Relaxed structures from a DFT study of Nb on Si's site at the Si core of the basal 30° Shockley partial in SiC (P63mc)

They can include metastable forms and reference structures, such as a clean host or a free molecule. Learned potentials proposed many of the starting structures, and made any amorphous part.

The defect in the perfect supercell (C448NbSi447, charge -1, net moment 2 μB), relaxed in r2SCAN:
896
Lattice="18.6574 -20.1532 -1.5388 18.6574 20.1532 1.5388 0 0 12.3107" pbc="T T T"
Si 17.769 -17.626 0
C 17.767 -15.728 0
Si 15.992 -15.113 0
Si 21.325 -15.112 0
C 15.991 -13.223 0
C 21.324 -13.221 0
Si 14.215 -12.595 0
Si 19.546 -12.594 0
Si 24.877 -12.595 0
C 14.215 -10.7 0
C 19.546 -10.698 0
C 24.876 -10.7 0
Si 10.662 -10.078 0
Si 15.992 -10.077 0
Si 21.323 -10.077 0
Si 26.653 -10.078 0
C 10.664 -8.19 0
C 15.993 -8.188 0
C 21.323 -8.187 0
C 26.652 -8.189 0
Si 7.111 -7.561 -0.001
Si 12.44 -7.558 0
Si 17.77 -7.557 0
Si 23.099 -7.558 0
Si 28.429 -7.558 0
C 7.12 -5.668 -0.002
C 12.443 -5.664 0
C 17.77 -5.662 0
C 23.099 -5.663 0
C 28.427 -5.664 0.001
Si 5.342 -5.043 0
Si 10.666 -5.04 -0.001
Si 15.994 -5.039 0
Si 21.323 -5.039 0
Si 26.652 -5.04 0
Si 31.983 -5.039 0
C 5.374 -3.155 -0.017
C 10.669 -3.152 -0.001
C 15.995 -3.151 0
C 21.322 -3.151 0
C 26.649 -3.151 0.001
C 31.976 -3.151 0
Si 3.593 -2.531 -0.001
Si 8.892 -2.521 -0.002
Si 14.218 -2.52 0
Si 19.546 -2.52 0
Si 24.875 -2.52 0
Si 30.204 -2.521 0.001
C 3.56 -0.625 0.003
C 8.889 -0.626 -0.001
C 14.217 -0.626 0
C 19.546 -0.626 0
C 24.875 -0.625 0
C 30.203 -0.625 0
C 35.536 -0.625 -0.004
Si 5.331 -0.003 0
Si 10.663 -0.002 0
Si 15.993 -0.002 0
Si 21.323 -0.002 0
Si 26.652 -0.002 0
Si 31.984 -0.003 0.001
C 18.566 16.934 1.389
Si 18.655 -20.113 1.542
Si 20.434 -17.626 1.538
C 15.103 -15.737 1.539
C 20.435 -15.728 1.54
Si 18.656 -15.112 1.541
C 13.326 -13.226 1.539
C 18.657 -13.221 1.539
C 23.99 -13.222 1.54
Si 16.88 -12.594 1.539
Si 22.212 -12.594 1.539
C 11.55 -10.702 1.539
C 16.88 -10.698 1.539
C 22.211 -10.698 1.539
Si 13.327 -10.077 1.539
Si 18.658 -10.076 1.539
Si 23.988 -10.077 1.539
C 8 -8.193 1.539
C 13.328 -8.189 1.539
C 18.658 -8.187 1.539
C 23.988 -8.188 1.539
C 29.317 -8.19 1.539
Si 9.775 -7.559 1.539
Si 15.105 -7.558 1.539
Si 20.434 -7.557 1.539
Si 25.764 -7.558 1.539
C 9.78 -5.665 1.539
C 15.106 -5.663 1.539
C 20.434 -5.662 1.539
C 25.763 -5.663 1.539
C 31.093 -5.664 1.539
Si 8.002 -5.042 1.539
Si 13.329 -5.04 1.539
Si 18.658 -5.039 1.539
Si 23.987 -5.039 1.539
Si 29.318 -5.04 1.539
C 8.011 -3.153 1.539
C 13.331 -3.151 1.539
C 18.658 -3.151 1.539
C 23.986 -3.151 1.539
C 29.313 -3.151 1.539
Si 6.232 -2.523 1.539
Si 11.554 -2.521 1.539
Si 16.882 -2.52 1.539
Si 22.211 -2.52 1.539
Si 27.539 -2.52 1.539
Si 32.872 -2.521 1.539
C 6.225 -0.626 1.539
C 11.553 -0.626 1.539
C 16.882 -0.625 1.539
C 22.21 -0.625 1.539
C 27.539 -0.625 1.539
C 32.87 -0.625 1.539
C 0.888 -0.376 1.539
Si 2.669 0.038 1.539
Si 7.998 -0.002 1.539
Si 13.328 -0.002 1.539
Si 18.658 -0.002 1.539
Si 23.987 -0.002 1.539
Si 29.318 -0.002 1.539
Si 34.656 -0.006 1.539
C 2.69 1.93 1.539
C 8 1.888 1.539
C 13.328 1.886 1.539
C 18.658 1.886 1.539
C 23.987 1.887 1.539
C 29.317 1.887 1.539
C 34.649 1.888 1.539
Si 4.453 2.537 1.539
Si 9.774 2.518 1.539
Si 15.104 2.517 1.539
Si 20.434 2.518 1.539
Si 25.765 2.518 1.539
Si 31.097 2.517 1.539
C 4.452 4.43 1.539
C 9.775 4.413 1.539
C 15.104 4.411 1.539
C 20.434 4.411 1.539
C 25.765 4.412 1.539
C 31.095 4.414 1.539
Si 7.997 5.037 1.539
Si 13.327 5.035 1.539
Si 18.658 5.036 1.539
Si 23.988 5.036 1.539
Si 29.32 5.036 1.539
C 7.997 6.927 1.539
C 13.326 6.923 1.539
C 18.657 6.923 1.539
C 23.989 6.923 1.538
C 29.319 6.925 1.539
Si 11.549 7.556 1.539
Si 16.881 7.555 1.539
Si 22.212 7.556 1.539
Si 27.542 7.556 1.539
C 16.88 9.447 1.539
C 22.212 9.448 1.538
C 27.543 9.45 1.538
C 11.549 9.45 1.539
Si 13.326 10.074 1.539
Si 18.658 10.074 1.539
Si 23.99 10.071 1.537
C 13.324 11.962 1.539
C 18.656 11.959 1.537
C 23.994 11.954 1.535
Si 15.103 12.594 1.539
Si 20.435 12.595 1.538
C 15.1 14.487 1.538
C 20.435 14.485 1.539
Si 18.641 15.096 1.514
Si 16.858 17.622 1.51
C 18.645 -18.222 1.559
Si 17.763 -17.616 3.086
C 17.764 -15.723 3.085
Si 15.989 -15.111 3.08
Si 21.322 -15.113 3.077
C 15.99 -13.222 3.078
C 21.324 -13.223 3.079
Si 14.214 -12.594 3.078
Si 19.546 -12.593 3.078
Si 24.877 -12.595 3.079
C 14.215 -10.699 3.078
C 19.546 -10.698 3.078
C 24.877 -10.7 3.078
Si 10.662 -10.078 3.078
Si 15.992 -10.077 3.078
Si 21.323 -10.076 3.078
Si 26.653 -10.078 3.078
C 10.664 -8.19 3.078
C 15.993 -8.188 3.078
C 21.323 -8.187 3.078
C 26.652 -8.189 3.078
Si 7.111 -7.561 3.078
Si 12.44 -7.558 3.078
Si 17.77 -7.557 3.078
Si 23.099 -7.558 3.078
Si 28.43 -7.558 3.078
C 7.12 -5.668 3.08
C 12.443 -5.664 3.078
C 17.77 -5.662 3.078
C 23.099 -5.663 3.078
C 28.427 -5.664 3.078
Si 5.342 -5.043 3.078
Si 10.665 -5.04 3.078
Si 15.994 -5.039 3.078
Si 21.323 -5.039 3.078
Si 26.652 -5.04 3.078
Si 31.983 -5.039 3.078
C 5.373 -3.155 3.094
C 10.669 -3.152 3.078
C 15.995 -3.151 3.078
C 21.322 -3.151 3.078
C 26.649 -3.151 3.078
C 31.976 -3.151 3.079
Si 3.593 -2.531 3.078
Si 8.891 -2.521 3.079
Si 14.218 -2.52 3.078
Si 19.546 -2.52 3.078
Si 24.875 -2.52 3.078
Si 30.204 -2.521 3.078
C 3.56 -0.625 3.075
C 8.889 -0.626 3.078
C 14.217 -0.626 3.078
C 19.546 -0.625 3.078
C 24.875 -0.625 3.078
C 30.203 -0.625 3.078
C 35.536 -0.625 3.082
Si 5.331 -0.003 3.077
Si 10.663 -0.002 3.078
Si 15.993 -0.002 3.078
Si 21.323 -0.002 3.078
Si 26.652 -0.002 3.078
Si 31.984 -0.003 3.078
C 5.336 1.891 3.078
C 10.664 1.887 3.078
C 15.993 1.886 3.078
C 21.323 1.886 3.078
C 26.652 1.887 3.078
C 31.983 1.888 3.078
Si 7.109 2.518 3.078
Si 12.439 2.517 3.078
Si 17.769 2.518 3.078
Si 23.1 2.518 3.078
Si 28.43 2.518 3.078
Si 33.763 2.518 3.078
C 7.111 4.415 3.078
C 12.439 4.412 3.078
C 17.769 4.411 3.078
C 23.1 4.412 3.078
C 28.43 4.413 3.078
Si 5.334 5.042 3.079
Si 10.662 5.036 3.078
Si 15.992 5.036 3.078
Si 21.323 5.036 3.078
Si 26.654 5.036 3.078
Si 31.985 5.037 3.078
C 10.661 6.925 3.078
C 15.992 6.923 3.078
C 21.323 6.923 3.078
C 26.654 6.924 3.078
Si 8.884 7.557 3.078
Si 14.215 7.555 3.078
Si 19.546 7.555 3.078
Si 24.877 7.555 3.078
Si 30.207 7.556 3.078
C 14.214 9.449 3.078
C 19.546 9.448 3.078
C 24.878 9.448 3.078
C 8.884 9.452 3.078
Si 10.661 10.075 3.078
Si 15.992 10.074 3.078
Si 21.324 10.075 3.078
Si 26.654 10.074 3.078
C 15.99 11.959 3.078
C 21.327 11.959 3.078
Si 12.438 12.595 3.078
Si 17.768 12.594 3.078
Si 23.112 12.582 3.078
C 17.767 14.484 3.078
C 23.13 14.458 3.078
Si 15.995 15.116 3.078
Si 21.355 15.097 3.078
C 21.507 16.934 3.078
C 15.987 17.003 3.078
Nb 19.547 17.693 3.078
C 18.654 -18.261 4.618
Si 20.433 -17.636 4.615
C 15.1 -15.737 4.618
C 20.433 -15.737 4.616
Si 18.656 -15.11 4.619
C 13.326 -13.226 4.617
C 18.658 -13.221 4.618
C 23.989 -13.226 4.617
Si 16.881 -12.594 4.617
Si 22.211 -12.595 4.617
C 11.55 -10.702 4.617
C 16.881 -10.699 4.617
C 22.212 -10.699 4.617
Si 13.327 -10.077 4.617
Si 18.658 -10.076 4.617
Si 23.988 -10.077 4.617
C 8 -8.192 4.618
C 13.328 -8.189 4.617
C 18.658 -8.187 4.617
C 23.987 -8.188 4.617
C 29.316 -8.19 4.617
Si 9.775 -7.559 4.617
Si 15.105 -7.558 4.617
Si 20.434 -7.557 4.617
Si 25.764 -7.558 4.617
C 9.78 -5.665 4.618
C 15.106 -5.663 4.617
C 20.435 -5.662 4.617
C 25.763 -5.663 4.616
C 31.091 -5.665 4.617
Si 8.003 -5.04 4.618
Si 13.329 -5.04 4.617
Si 18.658 -5.039 4.616
Si 23.987 -5.039 4.616
Si 29.316 -5.04 4.617
C 8.014 -3.152 4.623
C 13.332 -3.151 4.617
C 18.659 -3.151 4.616
C 23.986 -3.151 4.616
C 29.312 -3.151 4.617
Si 6.238 -2.521 4.623
Si 11.554 -2.52 4.617
Si 16.882 -2.52 4.616
Si 22.21 -2.52 4.616
Si 27.538 -2.52 4.617
Si 32.855 -2.522 4.626
C 0.884 -0.625 4.616
C 6.226 -0.624 4.618
C 11.553 -0.625 4.617
C 16.882 -0.625 4.616
C 22.21 -0.625 4.616
C 27.538 -0.625 4.617
C 32.866 -0.625 4.619
Si 2.662 -0.007 4.61
Si 7.998 -0.002 4.617
Si 13.328 -0.002 4.617
Si 18.658 -0.002 4.616
Si 23.987 -0.002 4.616
Si 29.317 -0.002 4.617
Si 34.649 -0.002 4.617
C 2.665 1.889 4.615
C 8 1.888 4.617
C 13.329 1.886 4.617
C 18.658 1.886 4.616
C 23.987 1.887 4.616
C 29.317 1.887 4.617
C 34.645 1.892 4.62
Si 4.441 2.517 4.615
Si 9.774 2.518 4.617
Si 15.104 2.518 4.617
Si 20.435 2.518 4.616
Si 25.765 2.518 4.617
Si 31.096 2.518 4.617
C 4.443 4.416 4.616
C 9.775 4.413 4.617
C 15.104 4.411 4.617
C 20.435 4.411 4.617
C 25.765 4.412 4.617
C 31.095 4.414 4.617
Si 7.997 5.037 4.617
Si 13.327 5.036 4.617
Si 18.658 5.036 4.616
Si 23.988 5.036 4.617
Si 29.319 5.036 4.617
C 7.997 6.926 4.617
C 13.326 6.923 4.616
C 18.657 6.923 4.616
C 23.989 6.923 4.617
C 29.319 6.925 4.617
Si 11.55 7.556 4.617
Si 16.881 7.555 4.616
Si 22.212 7.556 4.617
Si 27.542 7.556 4.617
C 16.88 9.447 4.617
C 22.212 9.448 4.617
C 27.543 9.45 4.617
C 11.549 9.45 4.617
Si 13.326 10.074 4.617
Si 18.658 10.074 4.617
Si 23.99 10.071 4.619
C 13.324 11.962 4.617
C 18.656 11.959 4.619
C 23.994 11.954 4.62
Si 15.103 12.594 4.617
Si 20.435 12.595 4.617
C 15.1 14.487 4.617
C 20.434 14.485 4.616
Si 18.641 15.096 4.641
Si 16.858 17.622 4.646
C 18.566 16.934 4.767
Si 17.768 -17.634 6.155
C 17.767 -15.736 6.155
Si 15.991 -15.115 6.155
Si 21.321 -15.116 6.155
C 15.992 -13.225 6.155
C 21.323 -13.225 6.155
Si 14.215 -12.596 6.155
Si 19.547 -12.592 6.155
Si 24.876 -12.597 6.155
C 14.216 -10.7 6.155
C 19.547 -10.697 6.155
C 24.876 -10.701 6.155
Si 10.662 -10.078 6.156
Si 15.993 -10.077 6.155
Si 21.323 -10.076 6.155
Si 26.653 -10.078 6.155
C 10.664 -8.19 6.156
C 15.993 -8.188 6.155
C 21.323 -8.187 6.155
C 26.651 -8.189 6.155
Si 7.109 -7.558 6.155
Si 12.44 -7.558 6.156
Si 17.77 -7.557 6.155
Si 23.099 -7.557 6.155
Si 28.429 -7.559 6.155
C 7.111 -5.664 6.155
C 12.443 -5.664 6.156
C 17.771 -5.662 6.155
C 23.099 -5.662 6.155
C 28.426 -5.664 6.155
Si 5.331 -5.038 6.154
Si 10.666 -5.04 6.156
Si 15.994 -5.039 6.155
Si 21.323 -5.039 6.155
Si 26.651 -5.04 6.155
Si 31.977 -5.041 6.158
C 5.337 -3.15 6.156
C 10.671 -3.151 6.157
C 15.995 -3.151 6.155
C 21.322 -3.15 6.155
C 26.648 -3.151 6.155
C 31.964 -3.153 6.161
Si 3.554 -2.52 6.153
Si 8.894 -2.52 6.158
Si 14.219 -2.52 6.155
Si 19.546 -2.52 6.155
Si 24.874 -2.52 6.155
Si 30.197 -2.521 6.158
C 3.555 -0.624 6.155
C 8.89 -0.625 6.156
C 14.218 -0.625 6.155
C 19.546 -0.625 6.155
C 24.874 -0.625 6.155
C 30.201 -0.625 6.157
C 35.534 -0.626 6.157
Si -0.001 -0.002 6.154
Si 5.33 -0.003 6.154
Si 10.664 -0.002 6.156
Si 15.993 -0.002 6.155
Si 21.323 -0.002 6.155
Si 26.651 -0.002 6.155
Si 31.981 -0.002 6.156
C 5.332 1.888 6.155
C 10.664 1.887 6.156
C 15.993 1.886 6.155
C 21.323 1.886 6.155
C 26.652 1.887 6.155
C 31.98 1.888 6.157
Si 7.107 2.517 6.155
Si 12.439 2.518 6.155
Si 17.77 2.518 6.155
Si 23.1 2.518 6.155
Si 28.43 2.518 6.155
Si 33.759 2.519 6.156
C 7.108 4.414 6.155
C 12.439 4.412 6.155
C 17.769 4.411 6.155
C 23.1 4.412 6.155
C 28.429 4.413 6.155
Si 5.33 5.036 6.155
Si 10.662 5.036 6.155
Si 15.992 5.035 6.155
Si 21.323 5.036 6.155
Si 26.654 5.036 6.155
Si 31.983 5.037 6.156
C 10.662 6.925 6.155
C 15.992 6.923 6.155
C 21.323 6.923 6.155
C 26.654 6.924 6.155
Si 8.884 7.556 6.156
Si 14.214 7.554 6.155
Si 19.546 7.555 6.155
Si 24.877 7.555 6.156
Si 30.207 7.557 6.156
C 14.212 9.447 6.156
C 19.547 9.447 6.155
C 24.879 9.447 6.157
C 8.884 9.451 6.156
Si 10.661 10.075 6.156
Si 15.99 10.07 6.155
Si 21.323 10.075 6.155
Si 26.654 10.074 6.156
C 15.985 11.953 6.157
C 21.324 11.96 6.156
Si 12.437 12.594 6.155
Si 17.763 12.581 6.164
Si 23.1 12.595 6.154
C 17.753 14.458 6.175
C 23.102 14.489 6.154
Si 15.985 15.11 6.162
Si 21.32 15.117 6.151
C 15.954 16.998 6.177
C 21.325 17.004 6.154
Si 19.528 17.622 6.181
C 18.654 -18.261 7.693
Si 20.433 -17.636 7.696
C 15.1 -15.737 7.693
C 20.433 -15.737 7.694
Si 18.656 -15.11 7.692
C 13.326 -13.226 7.694
C 18.658 -13.221 7.693
C 23.989 -13.226 7.694
Si 16.881 -12.594 7.694
Si 22.211 -12.595 7.694
C 11.551 -10.702 7.694
C 16.881 -10.699 7.694
C 22.212 -10.699 7.694
Si 13.327 -10.077 7.694
Si 18.658 -10.076 7.694
Si 23.988 -10.077 7.694
C 7.998 -8.19 7.694
C 13.329 -8.189 7.694
C 18.658 -8.187 7.694
C 23.987 -8.188 7.694
C 29.315 -8.191 7.694
Si 9.774 -7.558 7.694
Si 15.105 -7.558 7.694
Si 20.435 -7.557 7.694
Si 25.764 -7.558 7.694
C 9.777 -5.664 7.694
C 15.107 -5.663 7.694
C 20.435 -5.662 7.694
C 25.763 -5.663 7.694
C 31.086 -5.667 7.695
Si 7.998 -5.039 7.694
Si 13.33 -5.04 7.694
Si 18.659 -5.039 7.694
Si 23.987 -5.039 7.694
Si 29.313 -5.04 7.695
C 8.003 -3.151 7.694
C 13.334 -3.151 7.694
C 18.659 -3.151 7.694
C 23.986 -3.151 7.694
C 29.305 -3.152 7.695
Si 6.222 -2.52 7.694
Si 11.557 -2.52 7.694
Si 16.882 -2.52 7.694
Si 22.21 -2.52 7.694
Si 27.535 -2.52 7.694
Si 32.863 -2.523 7.695
C 0.887 -0.623 7.694
C 6.223 -0.625 7.694
C 11.555 -0.625 7.694
C 16.882 -0.625 7.694
C 22.21 -0.625 7.694
C 27.537 -0.625 7.694
C 32.867 -0.626 7.695
Si 2.665 -0.003 7.694
Si 7.997 -0.002 7.694
Si 13.329 -0.002 7.694
Si 18.658 -0.002 7.694
Si 23.987 -0.002 7.694
Si 29.315 -0.001 7.694
Si 34.648 -0.003 7.694
C 2.665 1.889 7.694
C 7.998 1.888 7.694
C 13.329 1.887 7.694
C 18.658 1.886 7.694
C 23.987 1.886 7.694
C 29.315 1.888 7.694
C 34.646 1.889 7.694
Si 4.441 2.517 7.694
Si 9.773 2.518 7.694
Si 15.105 2.518 7.694
Si 20.435 2.518 7.694
Si 25.765 2.518 7.694
Si 31.093 2.518 7.694
C 4.442 4.414 7.694
C 9.774 4.413 7.694
C 15.104 4.411 7.694
C 20.435 4.411 7.694
C 25.765 4.412 7.694
C 31.093 4.414 7.694
Si 7.996 5.036 7.694
Si 13.327 5.035 7.694
Si 18.658 5.035 7.694
Si 23.988 5.036 7.694
Si 29.318 5.037 7.694
C 7.996 6.926 7.694
C 13.326 6.923 7.694
C 18.658 6.922 7.694
C 23.988 6.923 7.694
C 29.318 6.926 7.694
Si 11.549 7.556 7.694
Si 16.881 7.554 7.694
Si 22.212 7.556 7.694
Si 27.542 7.556 7.694
C 11.548 9.449 7.694
C 16.88 9.446 7.694
C 22.212 9.449 7.694
C 27.543 9.45 7.695
Si 13.325 10.073 7.694
Si 18.659 10.07 7.696
Si 23.989 10.075 7.694
C 13.322 11.96 7.695
C 18.659 11.952 7.698
C 23.99 11.963 7.694
Si 15.1 12.591 7.695
Si 20.433 12.595 7.694
C 15.092 14.483 7.698
C 20.432 14.488 7.694
Si 18.651 15.11 7.698
C 18.65 16.998 7.721
Si 16.873 17.629 7.699
Si 17.763 -17.616 9.225
C 17.764 -15.723 9.226
Si 15.989 -15.111 9.231
Si 21.322 -15.113 9.233
C 15.99 -13.222 9.233
C 21.324 -13.223 9.232
Si 14.214 -12.594 9.233
Si 19.546 -12.593 9.233
Si 24.877 -12.595 9.232
C 14.215 -10.7 9.233
C 19.546 -10.698 9.233
C 24.876 -10.7 9.232
Si 10.662 -10.078 9.233
Si 15.992 -10.077 9.233
Si 21.323 -10.076 9.233
Si 26.653 -10.078 9.233
C 10.664 -8.19 9.232
C 15.993 -8.188 9.233
C 21.323 -8.187 9.233
C 26.652 -8.189 9.233
Si 7.109 -7.558 9.233
Si 12.44 -7.558 9.233
Si 17.77 -7.557 9.233
Si 23.099 -7.557 9.233
Si 28.429 -7.559 9.233
C 7.111 -5.664 9.233
C 12.443 -5.664 9.232
C 17.771 -5.662 9.233
C 23.099 -5.663 9.233
C 28.426 -5.664 9.234
Si 5.331 -5.038 9.234
Si 10.666 -5.04 9.232
Si 15.994 -5.039 9.233
Si 21.323 -5.039 9.233
Si 26.651 -5.04 9.234
Si 31.977 -5.041 9.231
C 5.337 -3.15 9.232
C 10.671 -3.151 9.231
C 15.995 -3.151 9.233
C 21.322 -3.151 9.233
C 26.648 -3.151 9.234
C 31.964 -3.153 9.228
Si 3.554 -2.52 9.235
Si 8.894 -2.52 9.23
Si 14.219 -2.52 9.233
Si 19.546 -2.52 9.233
Si 24.874 -2.52 9.234
Si 30.197 -2.521 9.231
C 3.555 -0.624 9.234
C 8.89 -0.625 9.232
C 14.218 -0.625 9.233
C 19.546 -0.626 9.233
C 24.874 -0.625 9.233
C 30.201 -0.625 9.232
C 35.534 -0.626 9.232
Si -0.001 -0.002 9.235
Si 5.33 -0.003 9.234
Si 10.664 -0.002 9.232
Si 15.993 -0.002 9.233
Si 21.323 -0.002 9.233
Si 26.651 -0.002 9.233
Si 31.981 -0.002 9.233
C 5.332 1.888 9.233
C 10.664 1.887 9.233
C 15.993 1.886 9.233
C 21.323 1.886 9.233
C 26.652 1.887 9.233
C 31.98 1.888 9.232
Si 7.107 2.517 9.233
Si 12.439 2.518 9.233
Si 17.77 2.518 9.233
Si 23.1 2.517 9.233
Si 28.43 2.518 9.234
Si 33.759 2.519 9.233
C 7.108 4.414 9.233
C 12.439 4.412 9.233
C 17.769 4.411 9.233
C 23.1 4.411 9.233
C 28.429 4.413 9.233
Si 5.33 5.036 9.233
Si 10.662 5.036 9.233
Si 15.992 5.035 9.233
Si 21.323 5.035 9.233
Si 26.653 5.036 9.233
Si 31.983 5.037 9.233
C 10.661 6.925 9.233
C 15.992 6.922 9.233
C 21.324 6.922 9.233
C 26.653 6.924 9.233
Si 8.884 7.556 9.233
Si 14.215 7.555 9.233
Si 19.547 7.553 9.233
Si 24.877 7.556 9.233
Si 30.207 7.557 9.233
C 14.214 9.448 9.233
C 19.548 9.444 9.233
C 24.878 9.45 9.233
C 8.883 9.451 9.233
Si 10.66 10.074 9.233
Si 15.992 10.072 9.233
Si 21.323 10.075 9.233
Si 26.654 10.075 9.233
C 15.989 11.957 9.233
C 21.323 11.962 9.233
Si 12.435 12.593 9.233
Si 17.767 12.59 9.233
Si 23.1 12.596 9.233
C 17.762 14.481 9.233
C 23.101 14.49 9.233
Si 15.986 15.11 9.233
Si 21.32 15.116 9.233
C 15.979 16.998 9.233
C 21.324 17.003 9.233
Si 19.541 17.632 9.233
C 18.65 16.998 10.746
Si 18.655 -20.113 10.769
C 18.645 -18.222 10.752
Si 20.434 -17.626 10.772
C 15.103 -15.737 10.772
C 20.435 -15.728 10.771
Si 18.656 -15.112 10.77
C 13.326 -13.226 10.772
C 18.657 -13.221 10.771
C 23.99 -13.222 10.77
Si 16.88 -12.594 10.772
Si 22.211 -12.594 10.771
C 11.551 -10.702 10.772
C 16.88 -10.698 10.772
C 22.211 -10.698 10.772
Si 13.327 -10.077 10.772
Si 18.658 -10.076 10.772
Si 23.988 -10.077 10.772
C 8 -8.192 10.77
C 13.328 -8.189 10.772
C 18.658 -8.187 10.772
C 23.987 -8.188 10.772
C 29.316 -8.19 10.772
Si 9.775 -7.559 10.771
Si 15.105 -7.558 10.772
Si 20.434 -7.557 10.772
Si 25.764 -7.558 10.772
C 9.78 -5.665 10.77
C 15.107 -5.663 10.772
C 20.435 -5.662 10.772
C 25.763 -5.663 10.773
C 31.091 -5.665 10.772
Si 8.003 -5.04 10.77
Si 13.33 -5.04 10.771
Si 18.658 -5.039 10.772
Si 23.987 -5.039 10.772
Si 29.316 -5.04 10.772
C 8.014 -3.152 10.765
C 13.332 -3.151 10.771
C 18.659 -3.151 10.772
C 23.986 -3.151 10.772
C 29.312 -3.151 10.773
Si 6.238 -2.521 10.765
Si 11.554 -2.52 10.771
Si 16.882 -2.52 10.772
Si 22.21 -2.52 10.772
Si 27.538 -2.52 10.773
Si 32.855 -2.522 10.763
C 0.884 -0.625 10.772
C 6.226 -0.624 10.77
C 11.553 -0.625 10.771
C 16.882 -0.625 10.772
C 22.21 -0.625 10.772
C 27.538 -0.625 10.772
C 32.866 -0.625 10.77
Si 2.662 -0.007 10.778
Si 7.999 -0.002 10.771
Si 13.328 -0.002 10.772
Si 18.658 -0.002 10.772
Si 23.987 -0.002 10.772
Si 29.317 -0.002 10.772
Si 34.649 -0.003 10.772
C 2.665 1.889 10.773
C 8 1.888 10.771
C 13.329 1.886 10.772
C 18.658 1.886 10.772
C 23.987 1.886 10.772
C 29.317 1.887 10.772
C 34.646 1.891 10.769
Si 4.441 2.517 10.774
Si 9.774 2.518 10.771
Si 15.104 2.517 10.772
Si 20.435 2.518 10.772
Si 25.765 2.518 10.772
Si 31.096 2.518 10.772
C 4.443 4.416 10.773
C 9.775 4.413 10.771
C 15.104 4.411 10.772
C 20.435 4.411 10.772
C 25.765 4.412 10.772
C 31.095 4.414 10.772
Si 7.997 5.037 10.771
Si 13.327 5.035 10.772
Si 18.658 5.035 10.772
Si 23.988 5.036 10.772
Si 29.319 5.036 10.772
C 7.997 6.926 10.771
C 13.326 6.923 10.772
C 18.658 6.922 10.772
C 23.988 6.923 10.771
C 29.319 6.925 10.772
Si 11.549 7.555 10.772
Si 16.88 7.554 10.772
Si 22.212 7.556 10.772
Si 27.542 7.556 10.772
C 11.548 9.449 10.772
C 16.88 9.446 10.772
C 22.212 9.449 10.772
C 27.543 9.45 10.771
Si 13.325 10.073 10.772
Si 18.659 10.07 10.771
Si 23.989 10.075 10.772
C 13.322 11.96 10.772
C 18.659 11.952 10.768
C 23.99 11.963 10.771
Si 15.1 12.591 10.771
Si 20.433 12.595 10.772
C 15.092 14.483 10.769
C 20.432 14.488 10.772
Si 18.651 15.11 10.769
Si 16.873 17.629 10.767
C 5.336 1.891 12.311
C 10.664 1.887 12.31
C 15.993 1.886 12.311
C 21.323 1.886 12.311
C 26.652 1.887 12.311
C 31.983 1.888 12.311
Si 7.109 2.518 12.31
Si 12.439 2.517 12.311
Si 17.769 2.518 12.311
Si 23.1 2.518 12.311
Si 28.43 2.518 12.311
Si 33.763 2.518 12.311
C 7.111 4.415 12.31
C 12.439 4.412 12.311
C 17.769 4.411 12.311
C 23.1 4.412 12.311
C 28.43 4.413 12.311
Si 5.334 5.042 12.31
Si 10.662 5.036 12.311
Si 15.992 5.035 12.311
Si 21.323 5.036 12.311
Si 26.654 5.036 12.311
Si 31.985 5.037 12.311
C 10.661 6.925 12.311
C 15.992 6.923 12.311
C 21.323 6.923 12.31
C 26.654 6.924 12.311
Si 8.884 7.556 12.311
Si 14.214 7.554 12.311
Si 19.546 7.555 12.311
Si 24.877 7.555 12.31
Si 30.207 7.556 12.311
C 14.212 9.447 12.311
C 19.547 9.447 12.311
C 24.879 9.447 12.309
C 8.884 9.451 12.311
Si 10.661 10.075 12.311
Si 15.99 10.07 12.311
Si 21.323 10.075 12.311
Si 26.654 10.074 12.31
C 15.985 11.953 12.31
C 21.324 11.96 12.31
Si 12.437 12.594 12.311
Si 17.763 12.581 12.303
Si 23.1 12.595 12.311
C 17.753 14.458 12.291
C 23.102 14.489 12.312
Si 15.985 15.11 12.304
Si 21.32 15.117 12.315
C 15.954 16.998 12.289
C 21.325 17.004 12.312
Si 19.528 17.622 12.286
